Within RPBE//r²SCAN+rVV10, the etch step (*O)2Si(CH3)2 + HF(g) + NH3(g) → (*O)2SiF(CH3) + CH4(g) + NH3(g) (HF replacing CH3, with NH3 as the proton's relay) on a-SiO2 with Si-CH3 species at an areal density of 4.1 nm⁻² (site: Si, initial bonds: O 1.64 Å, O 1.65 Å, C 1.84 Å, C 1.85 Å, bond broken: 1.84 Å, cell area: 1.45 nm²) (remark: not checked against measurements; a better way to the gas may need less; may include the release of crowding strain; one patch of a glass that a learned potential made; one site of one small amorphous model) is found to have an energy cost of releasing both volatile products from the surface into the gas phase of -0.12 eV.
Within r²SCAN+rVV10, the etch step *Hf + *NH2 + HF(g) + H2O(g) → *Hf-F + H2O(g) + NH3(g) (HF turning NH2 into NH3, with H2O as the proton's relay) on aminated monoclinic HfO2(001), with 3.8 bridging NH2 and 3.8 bridging OH per nm² (1.06 nm² cell) (remark: not checked against measurements; a better way to the gas may need less; the surface is metastable, as it has a lower form) is found to have a total desorption energy of both volatile products of 1.87 eV.
The etch step *Al + *NH2 + HF(g) + HF(g) → *Al-F + HF(g) + NH3(g) (HF turning NH2 into NH3, with a second HF as the proton's relay) on AlN(0001) with 75% of the top-layer Al atoms terminated by NH2 and 25% by NH3 (1.00 nm² surface cell) was studied in RPBE//r²SCAN+rVV10 (remark: not checked against measurements; includes a rearrangement after desorption; the polar slab has an unscreened field), where its energy cost of releasing both volatile products from the surface into the gas phase equals -2.63 eV.